Within harmonic transition-state theory on r2SCAN+rVV10//rev-vdW-DF2, the dissociation SiH3Cl* → SiH3* + Cl* on the mixed Ru/Si-terminated RuSi(110) surface (CsCl structure) precovered with 3.1 PF3 per nm² (surface cell area 0.97 nm²) (remark: the same calculation in rev-vdW-DF2 missed its lab check on clean surfaces' barriers; it may split as it lands; the barrier may be too high, as the path starts above the reactants' lowest state) is found to have a log10(kf/s⁻¹) at 200 °C of 3.5, a log10(kf/s⁻¹) at 300 °C of 5.1 and a log10(kf/s⁻¹) at 400 °C of 6.2.
Within harmonic transition-state theory on rev-vdW-DF2, the reaction Zr(CH3C(CH2)CH3)Br3* → ZrBr3* + CH3C(CH2)CH3* on Al-terminated D023-ZrAl3(110) (remark: this method missed its lab check on barriers; close to its periodic image, so may depend on the cell's size) is found to have a log10(kf/s⁻¹) at 200 °C of 1.8, a log10(kf/s⁻¹) at 300 °C of 3.8, a log10(kf/s⁻¹) at 400 °C of 5.3 and a log10 of the backward rate constant in site⁻¹ s⁻¹ at 300 °C and unit coverages of 6.7.
the reaction Ru(CH3)Cp(CO)2* → RuCp(CO)2* + CH3* on Ru(0001) precovered with 6.3 CH3 per nm² (surface cell area 1.59 nm²) was studied in harmonic transition-state theory on RPBE//rev-vdW-DF2 (remark: the layer rearranges into a higher form than its reference, and a lower one may exist; the search may have missed a lower arrangement of the layer; may be too fast, as any rise to the separated fragments isn't counted; the reactant is unbound in this method, so this means little), where its log10(kf/s⁻¹) at 200 °C equals 4.3, its log10(kf/s⁻¹) at 300 °C equals 5.8 and its log10(kf/s⁻¹) at 400 °C equals 6.8.
Within harmonic transition-state theory on r2SCAN+rVV10//rev-vdW-DF2, the reaction Ti(CH3)(Cp)* → Ti(CH3)* + (Cp)* on Si/Ti-terminated Ti5Si3(0001) (remark: the same calculation in rev-vdW-DF2 missed its lab check on barriers; run without spin, with rev-vdW-DF2's change with spin added; the program warned about an electronic state; the saddle has no imaginary mode on a rigid slab) is found to have a log10(kf/s⁻¹) at 200 °C of 4.4, a log10(kf/s⁻¹) at 300 °C of 5.9, a log10(kf/s⁻¹) at 400 °C of 7.0 and a log10 of the backward rate constant in site⁻¹ s⁻¹ at 300 °C and unit coverages of 8.9.
the reaction Pt(CH2CHCH2)2* → Pt(CH2CHCH2)* + CH2CHCH2* on Si-terminated PtSi(011) (axes b < a < c) precovered with 3.8 CH3 per nm² (surface cell area 1.58 nm²) was studied in harmonic transition-state theory on r2SCAN+rVV10//rev-vdW-DF2 (remark: the same calculation in rev-vdW-DF2 missed its lab check on clean surfaces' barriers; the layer rearranges into a higher form than its reference, and a lower one may exist; only an estimate, as no saddle converged; may be too fast, as any rise to the separated fragments isn't counted), where its log10(kf/s⁻¹) at 200 °C equals 8.8, its log10(kf/s⁻¹) at 300 °C equals 9.6, its log10(kf/s⁻¹) at 400 °C equals 10.2 and its log10 of the reactive sticking coefficient at 300 °C, neglecting site blocking by the layer equals 0.0.
the reaction Cu(Cp)* + H* → Cu* + CpH* on Al/Cu-terminated η2-CuAl(001) (axes b < c < a) was studied in harmonic transition-state theory on RPBE//rev-vdW-DF2 (remark: the saddle is only one stage's, and another may be higher; DFT didn't follow the whole path), where its log10 of the forward rate coefficient in s⁻¹ per surface site at 200 °C, for unit coverages of the reactants equals -4.0, its log10 of the forward rate coefficient in s⁻¹ per surface site at 300 °C, for unit coverages of the reactants equals -1.4, its log10 of the forward rate coefficient in s⁻¹ per surface site at 400 °C, for unit coverages of the reactants equals 0.5 and its log10 of the backward rate constant in site⁻¹ s⁻¹ at 300 °C and unit coverages equals 2.2.
Within harmonic transition-state theory on optB88-vdW//rev-vdW-DF2, the reaction Ni(acac)2* → Ni(acac)* + acac* on Al/Ni-terminated NiAl(110) precovered with 3.0 C2H5 per nm² (1.64 nm² cell, acac: acetylacetonate) (remark: the same calculation in rev-vdW-DF2 missed its lab check on clean surfaces' barriers; the path may rise further; only an estimate, as no saddle converged; may be too fast, as any rise to the separated fragments isn't counted) is found to have a log10(kf/s⁻¹) at 200 °C of 8.2, a log10(kf/s⁻¹) at 300 °C of 8.8, a log10(kf/s⁻¹) at 400 °C of 9.2 and a log10 of the reactive sticking coefficient at 300 °C, neglecting site blocking by the layer of 0.0.
cyclo[CH(SiH3)CHCHCHCH](ads) → Cp(ads) + SiH3(ads) on NiSi(010) with Ni/Si termination (b < a < c setting) was studied in harmonic transition-state theory on r2SCAN+rVV10//rev-vdW-DF2 (remark: the same calculation in rev-vdW-DF2 missed its lab check on barriers), where its log10(kf/s⁻¹) at 200 °C equals -1.3, its log10(kf/s⁻¹) at 300 °C equals 1.4, its log10(kf/s⁻¹) at 400 °C equals 3.3 and its log10 of the reaction probability per gas-surface collision at 300 °C equals 0.0.
Within harmonic transition-state theory on rev-vdW-DF2, Hf(NH2)Br* + H* -> Hf(NH2)* + HBr* on Hf/N-terminated HfN (100) (remark: this method missed its lab check on barriers; freeing the products takes more than this barrier; the path's real top is probably higher; probably too high; only an estimate, as no saddle converged; a reactant or product has no intact minimum) is found to have a log10 of the forward rate coefficient in s⁻¹ per surface site at 200 °C, for unit coverages of the reactants of -22.3, a log10 of the forward rate coefficient in s⁻¹ per surface site at 300 °C, for unit coverages of the reactants of -15.9 and a log10 of the forward rate coefficient in s⁻¹ per surface site at 400 °C, for unit coverages of the reactants of -11.3.
Within harmonic transition-state theory on rev-vdW-DF2, Al–F bond cleavage (Al(CH3CH(CH2)CH3)3F* → Al(CH3CH(CH2)CH3)3* + F*) on the Al/Ru termination of RuAl(110) (remark: this method missed its lab check on barriers) is found to have a log10(kf/s⁻¹) at 200 °C of 6.8, a log10(kf/s⁻¹) at 300 °C of 7.7, a log10(kf/s⁻¹) at 400 °C of 8.4 and a log10 of the backward rate constant in site⁻¹ s⁻¹ at 300 °C and unit coverages of 5.1.
CH3C(CH3)NCCH3* dissociation to CH3C(CH3)N* + CH3C* on Ni2Al3(10-11)-Al was studied in harmonic transition-state theory on rev-vdW-DF2 (remark: this method missed its lab check on barriers), where its log10(kf/s⁻¹) at 200 °C equals 3.6, its log10(kf/s⁻¹) at 300 °C equals 5.5, its log10(kf/s⁻¹) at 400 °C equals 6.9 and its log10 of the backward rate constant in site⁻¹ s⁻¹ at 300 °C and unit coverages equals -8.7.
chlorine loss from adsorbed SiH2Cl2 (SiH2Cl2* → SiH2Cl* + Cl*) on the Si-terminated C54-TiSi2(111) slab carrying 1.7 preadsorbed C6H6/nm² (surface cell area 1.82 nm²) was studied in harmonic transition-state theory on optB88-vdW//rev-vdW-DF2 (remark: the same calculation in rev-vdW-DF2 missed its lab check on clean surfaces' barriers; it may split as it lands; the saddle has no imaginary mode on a rigid slab), where its log10(kf/s⁻¹) at 200 °C equals 11.3, its log10(kf/s⁻¹) at 300 °C equals 11.6 and its log10(kf/s⁻¹) at 400 °C equals 11.8.
the reaction Mo((CH3)3CN)2Cl2* → Mo((CH3)3CN)Cl2* + (CH3)3CN* on Mo(110) precovered with 6.8 Cl per nm² (surface cell area 1.75 nm²) was studied in harmonic transition-state theory on r2SCAN+rVV10//rev-vdW-DF2 (remark: the same calculation in rev-vdW-DF2 missed its lab check on clean surfaces' barriers; a ligand has nearly left the adsorbed molecule; may be too fast, as any rise to the separated fragments isn't counted), where its log10(kf/s⁻¹) at 200 °C equals 4.5, its log10(kf/s⁻¹) at 300 °C equals 5.9 and its log10(kf/s⁻¹) at 400 °C equals 6.8.
the splitting of adsorbed SiHBr into adsorbed SiBr and one hydrogen adatom on the silicon-terminated (210) face of HfSi (axis lengths b < c < a) was studied in harmonic transition-state theory on RPBE//rev-vdW-DF2, where its log10(kf/s⁻¹) at 200 °C equals 9.0, its log10(kf/s⁻¹) at 300 °C equals 9.8, its log10(kf/s⁻¹) at 400 °C equals 10.2 and its log10 of the backward rate constant in site⁻¹ s⁻¹ at 300 °C and unit coverages equals 11.3.
the reaction Al(CH3CH(CH2)CH3)(hfac)* → Al(CH3CH(CH2)CH3)* + hfac* on Al/Cu-terminated θ-CuAl2(101) (hfac: hexafluoroacetylacetonate) was studied in harmonic transition-state theory on optB88-vdW//rev-vdW-DF2 (remark: the same calculation in rev-vdW-DF2 missed its lab check on barriers; the saddle has no imaginary mode on a rigid slab), where its log10(kf/s⁻¹) at 200 °C equals -1.1, its log10(kf/s⁻¹) at 300 °C equals 1.5 and its log10(kf/s⁻¹) at 400 °C equals 3.3.
the reaction Co(acac)3* → Co(CH3C(O)CHC(CH2)O)(acac)2* + H* on Co/Si-terminated CoSi(100) precovered with 20.5 Co per nm² (1.56 nm² cell, acac: acetylacetonate) was studied in harmonic transition-state theory on r2SCAN+rVV10//rev-vdW-DF2 (remark: the same calculation in rev-vdW-DF2 missed its lab check on clean surfaces' barriers; the energy of spin polarization is rev-vdW-DF2's; the slab's lower magnetic state isn't used; may be too fast, as any rise to the separated fragments isn't counted), where its log10(kf/s⁻¹) at 200 °C equals 12.8, its log10(kf/s⁻¹) at 300 °C equals 12.9, its log10(kf/s⁻¹) at 400 °C equals 12.9 and its log10 of the reaction probability per gas-surface collision at 300 °C equals 0.0.
Within harmonic transition-state theory on RPBE//rev-vdW-DF2, HCHO* decomposition to CH2* and O* on the (111) face of iridium carrying 3.1 acetylacetonate groups per square nanometer (1.61 nm² cell, acac: acetylacetonate) (remark: the layer rearranges into a higher form than its reference, and a lower one may exist; the layer has a lower arrangement that the search missed; the barrier may be too high, as the path starts above the reactants' lowest state; the search may have missed a lower arrangement of the layer; the reactant is unbound in this method, so this means little) is found to have a log10(kf/s⁻¹) at 200 °C of -6.5, a log10(kf/s⁻¹) at 300 °C of -3.1 and a log10(kf/s⁻¹) at 400 °C of -0.7.
the elementary step OOH* + * → O2* + H* on Pt(111) was studied in harmonic transition-state theory on r2SCAN+rVV10//rev-vdW-DF2 (remark: the same calculation in rev-vdW-DF2 missed its lab check on barriers), where its log10(kf/s⁻¹) at 200 °C equals 7.9, its log10(kf/s⁻¹) at 300 °C equals 8.6, its log10(kf/s⁻¹) at 400 °C equals 9.2 and its log10 of the backward rate constant in site⁻¹ s⁻¹ at 300 °C and unit coverages equals 6.6.
dissociation of adsorbed Ti(CH3)Cl3 into Ti(CH3)Cl2* and Cl* on Al-terminated Al3Ti(110) bearing 7.1 CH3 per nm² (surface cell area 1.4 nm²) was studied in harmonic transition-state theory on RPBE//rev-vdW-DF2 (remark: an adsorbed state may be short-lived; the layer has a lower arrangement that the search missed; the surface itself rearranges; the layer rearranges into a higher form than its reference, and a lower one may exist; the search may have missed a lower arrangement of the layer; the layer is metastable; a lower path may have been missed; only an estimate, as no saddle converged; may be too fast, as any rise to the separated fragments isn't counted; the reactant is unbound in this method, so this means little), where its log10(kf/s⁻¹) at 200 °C equals -21.9, its log10(kf/s⁻¹) at 300 °C equals -16.1 and its log10(kf/s⁻¹) at 400 °C equals -12.0.
Within harmonic transition-state theory on rev-vdW-DF2, the reaction Rh(MeCp)(chd)* + H* → Rh(chd)* + MeCpH* on Rh(111) precovered with 10.2 H per nm² (1.57 nm² cell, MeCpH: 1-methylcyclopentadiene, chd: 1,3-cyclohexadiene) (remark: this method missed its lab check on clean surfaces' barriers; the path may rise further; the barrier may be too low, as DFT didn't follow the whole path; only an estimate, as no saddle converged; may be too fast, as any rise to the separated fragments isn't counted) is found to have a log10 of the forward rate coefficient in s⁻¹ per surface site at 200 °C, for unit coverages of the reactants of 6.2, a log10 of the forward rate coefficient in s⁻¹ per surface site at 300 °C, for unit coverages of the reactants of 7.3 and a log10 of the forward rate coefficient in s⁻¹ per surface site at 400 °C, for unit coverages of the reactants of 8.1.
Within harmonic transition-state theory on rev-vdW-DF2, the reaction SiH3N(CH3)2* → SiH2N(CH3)2* + H* on Si-terminated CoSi2(111) precovered with 3.4 (EtCp) per nm² (1.49 nm² cell) (remark: this method missed its lab check on clean surfaces' barriers; the layer has a lower arrangement that the search missed; the barrier may be too high, as the path starts above the reactants' lowest state; may be too fast, as any rise to the separated fragments isn't counted) is found to have a log10(kf/s⁻¹) at 200 °C of -8.1, a log10(kf/s⁻¹) at 300 °C of -5.0, a log10(kf/s⁻¹) at 400 °C of -2.7 and a log10 of the reactive sticking coefficient at 300 °C, neglecting site blocking by the layer of -18.0.
the dissociation of adsorbed TaBr5 into adsorbed TaBr4 and adsorbed Br on the Si-terminated (10-12) surface of TaSi2 precovered with 6.5 Br per nm² (surface cell area 1.53 nm²) was studied in harmonic transition-state theory on rev-vdW-DF2 (remark: this method missed its lab check on clean surfaces' barriers; only an estimate, as no saddle converged; may be too fast, as any rise to the separated fragments isn't counted), where its log10(kf/s⁻¹) at 200 °C equals -2.5, its log10(kf/s⁻¹) at 300 °C equals 0.1, its log10(kf/s⁻¹) at 400 °C equals 2.0 and its log10 of the reactive sticking coefficient at 300 °C, neglecting site blocking by the layer equals -13.6.
the reaction SiH3N(CH3)2* → SiH2N(CH3)2* + H* on Ni-terminated δ-Ni2Si(100) (axes b < a < c) precovered with 2.9 PF3 per nm² (surface cell area 1.05 nm²) was studied in harmonic transition-state theory on rev-vdW-DF2 (remark: this method missed its lab check on clean surfaces' barriers; the layer rearranges into a higher form than its reference, and a lower one may exist; an adsorbed state may be short-lived; it may split as it lands; may be too fast, as any rise to the separated fragments isn't counted), where its log10(kf/s⁻¹) at 200 °C equals 13.0, its log10(kf/s⁻¹) at 300 °C equals 13.1 and its log10(kf/s⁻¹) at 400 °C equals 13.1.
Within harmonic transition-state theory on rev-vdW-DF2, the reaction CH3N(C)CH2CH(CH3)O* + O* → CH3N(C)CH2C(CH3)O* + OH* on Ni(111) (remark: this method missed its lab check on barriers) is found to have a log10 of the forward rate coefficient in s⁻¹ per surface site at 200 °C, for unit coverages of the reactants of -2.4, a log10 of the forward rate coefficient in s⁻¹ per surface site at 300 °C, for unit coverages of the reactants of 0.4, a log10 of the forward rate coefficient in s⁻¹ per surface site at 400 °C, for unit coverages of the reactants of 2.4 and a log10 of the backward rate constant in site⁻¹ s⁻¹ at 300 °C and unit coverages of 4.3.
the decomposition of adsorbed BH2N(C(CH3)(NCH3))(CH3) to adsorbed N,N'-dimethylacetamidinate and adsorbed BH2 over Cu(111) (Me-amd: N,N'-dimethylacetamidinate) was studied in harmonic transition-state theory on r2SCAN+rVV10//rev-vdW-DF2 (remark: the same calculation in rev-vdW-DF2 missed its lab check on barriers; a lower, chelated state may have been missed), where its log10(kf/s⁻¹) at 200 °C equals 2.3, its log10(kf/s⁻¹) at 300 °C equals 4.3 and its log10(kf/s⁻¹) at 400 °C equals 5.7.
the reaction SiH3Cl* → SiH2Cl* + H* on Si-terminated NbSi2(10-12) precovered with 7.8 CH3 per nm² (1.53 nm² cell) was studied in harmonic transition-state theory on optB88-vdW//rev-vdW-DF2 (remark: the same calculation in rev-vdW-DF2 missed its lab check on clean surfaces' barriers; the surface itself rearranges; the layer rearranges into a higher form than its reference, and a lower one may exist; may include a further rebuilding of the surface), where its log10(kf/s⁻¹) at 200 °C equals 12.9, its log10(kf/s⁻¹) at 300 °C equals 13.0, its log10(kf/s⁻¹) at 400 °C equals 13.1 and its log10 of the backward rate constant in site⁻¹ s⁻¹ at 300 °C and unit coverages equals 8.5.
Within harmonic transition-state theory on RPBE//rev-vdW-DF2, the reaction Rh(CH2CHCH2)(CO)2* → Rh(CH2CHCH)(CO)2* + H* on Si-terminated MnP-type RhSi(011) (axes b < a < c) precovered with 3.8 N(CH3)2 per nm² (surface cell area 1.58 nm²) (remark: may be too fast, as any rise to the separated fragments isn't counted; the reactant is unbound in this method, so this means little) is found to have a log10(kf/s⁻¹) at 200 °C of -3.6, a log10(kf/s⁻¹) at 300 °C of -0.5 and a log10(kf/s⁻¹) at 400 °C of 1.6.
SiH2I2* → SiH2I* + I* on Si-terminated tetragonal MoSi2(112) with 5.6 I/nm² preadsorbed (surface cell area 1.24 nm²) was studied in harmonic transition-state theory on rev-vdW-DF2 (remark: this method missed its lab check on clean surfaces' barriers; the surface itself rearranges; the barrier may be far too high, as the path may not begin at the reactant's lowest pose; the layer rearranges into a higher form than its reference, and a lower one may exist; the search may have missed a lower arrangement of the layer), where its log10(kf/s⁻¹) at 200 °C equals -0.7, its log10(kf/s⁻¹) at 300 °C equals 1.5 and its log10(kf/s⁻¹) at 400 °C equals 3.1.
Within harmonic transition-state theory on RPBE//rev-vdW-DF2, the reaction Sc(Me-amd)Cp2* → Sc(CH3NC(CH3)NCH2)Cp2* + H* on Al/Sc-terminated Al3Sc(111) precovered with 2.0 (Cp) per nm² (2.03 nm² cell, Me-amd: N,N'-dimethylacetamidinate) (remark: may be too fast, as any rise to the separated fragments isn't counted; the reactant is unbound in this method, so this means little) is found to have a log10(kf/s⁻¹) at 200 °C of -0.8, a log10(kf/s⁻¹) at 300 °C of 1.4 and a log10(kf/s⁻¹) at 400 °C of 3.0.
the elementary step Al(CH3)Cl2* + * → Al(CH3)Cl* + Cl* on Co(0001) was studied in harmonic transition-state theory on RPBE//rev-vdW-DF2 (remark: a bond is so stretched that an adsorbate may be little more than its pieces; further bonds break past the saddle), where its log10(kf/s⁻¹) at 200 °C equals 12.0, its log10(kf/s⁻¹) at 300 °C equals 12.1 and its log10(kf/s⁻¹) at 400 °C equals 12.1.